- hexagonal wurtzite Al0.67Sc0.33N(0001) slab between the Ti-terminated (111) surfaces of two TiN electrodes shorted together, 8 cation planes thick, ordered alloy with zigzag chains of the rarer cation, rock-salt TiN strained to fit the film, abrupt single-domain model, with Hf in place of all the outermost cations at its top interface, polarized toward the top interface: r2SCAN+rVV10 (remark: not checked against measurements) bulk value of the average out-of-plane cation–anion polar shift 0.50 angstrom